Calculated properties

BaYZn2Ge2, (11-20) film, about 8 Å thick (on the ordered crystal's own axes), with Hg for the outermost Zn; HSE06; calculated band gap 0.0 eV